Simulation summary

With r2SCAN, we obtain for NiCrTiS4 [Imma] a rms displacement along one axis at 298 K (Ni) of 0.086 Å, a rms displacement along one axis at 298 K (Cr) of 0.078 Å, a rms displacement along one axis at 298 K (Ti) of 0.100 Å and a rms displacement along one axis at 298 K (S) of 0.081 Å. Calculations on YAuAl [Pnma] with r2SCAN yield a rms displacement along one axis at 298 K (Y) of 0.084 Å, a rms displacement along one axis at 298 K (Au) of 0.082 Å and a rms displacement along one axis at 298 K (Al) of 0.090 Å. With r2SCAN, we obtain for IrCuAl2 [Cmme] a rms displacement along one axis at 298 K (Ir) of 0.058 Å, a rms displacement along one axis at 298 K (Cu) of 0.076 Å and a rms displacement along one axis at 298 K (Al) of 0.069 Å. Calculations on K8SnSb4 [Fd-3m] with r²SCAN+rVV10 yield a rms displacement along one axis at 298 K (K) of 0.168 Å, a rms displacement along one axis at 298 K (Sn) of 0.119 Å and a rms displacement along one axis at 298 K (Sb) of 0.132 Å. Calculations on Ba3V2O3S4 [P63] with r2SCAN yield a rms displacement along one axis at 298 K (Ba) of 0.113 Å, a rms displacement along one axis at 298 K (V) of 0.093 Å, a rms displacement along one axis at 298 K (O) of 0.120 Å and a rms displacement along one axis at 298 K (S) of 0.112 Å. With r2SCAN, we obtain for Sr2YZrO6 [P21/c] a rms displacement along one axis at 298 K (Sr) of 0.097 Å, a rms displacement along one axis at 298 K (Y) of 0.076 Å, a rms displacement along one axis at 298 K (Zr) of 0.086 Å and a rms displacement along one axis at 298 K (O) of 0.108 Å. With r²SCAN+rVV10, we obtain for Rb3FeS3 [P21/c] a rms displacement along one axis at 298 K (Rb) of 0.173 Å, a rms displacement along one axis at 298 K (Fe) of 0.124 Å and a rms displacement along one axis at 298 K (S) of 0.147 Å. With r²SCAN+U, we obtain for double perovskite Ca2FeSbO6 a rms displacement along one axis at 298 K (Ca) of 0.080 Å, a rms displacement along one axis at 298 K (Fe) of 0.063 Å, a rms displacement along one axis at 298 K (Sb) of 0.051 Å and a rms displacement along one axis at 298 K (O) of 0.079 Å. Calculations on Pb2Bi2Se5 [P-3m1] with r²SCAN+rVV10 yield a rms displacement along one axis at 298 K (Pb) of 0.113 Å, a rms displacement along one axis at 298 K (Bi) of 0.113 Å and a rms displacement along one axis at 298 K (Se) of 0.102 Å. Calculations on PdCrO2 delafossite with r²SCAN+U yield a rms displacement along one axis at 298 K (Pd) of 0.070 Å, a rms displacement along one axis at 298 K (Cr) of 0.057 Å and a rms displacement along one axis at 298 K (O) of 0.066 Å. With r²SCAN+rVV10, we obtain for Y2MgTe4 [C2/m] a rms displacement along one axis at 298 K (Y) of 0.100 Å, a rms displacement along one axis at 298 K (Mg) of 0.127 Å and a rms displacement along one axis at 298 K (Te) of 0.100 Å. Calculations on CaZn5 [P6/mmm] with r2SCAN yield a rms displacement along one axis at 298 K (Ca) of 0.102 Å and a rms displacement along one axis at 298 K (Zn) of 0.103 Å.